According to HSE06, the KLiRhF6 (11-20) surface (space group P312) (7.8 Å thick layer) has a VBM depth below vacuum of 7.89 eV. According to LDA, the B4PAs2Sb (11-20) surface (space group R3m) (3.4 Å thick layer) has a VBM depth below vacuum of 5.57 eV.